Calculated properties

With revPBE, we obtain for bcc Fe a longitudinal speed of sound of 5.94 km/s, a transverse speed of sound of 3.10 km/s and a Debye temperature of 454 K. In the lab, it shows a longitudinal speed of sound of 5900 m/s (298 K), a transverse speed of sound of 3240 m/s, or 3.24 km/s (298 K, Armco iron) and a Debye temperature of 464 K (300 K, from elastic constants).
Calculations on monoclinic K3GdF6 (space group P21/c, #14) with r²SCAN0 yield a net moment of 0.7 μB/atom.
With MS2, we obtain for wurtzite BeO (space group P63mc) a lattice constant a of 2.686 Å and a lattice constant c of 4.365 Å. Measurements on it find a = 2.69, c = 4.39 Å (wurtzite, 293 K).
Calculations on cubic Ni3S4 (space group Fd-3m, #227) with LAK yield a net moment of 0.0 μB/atom.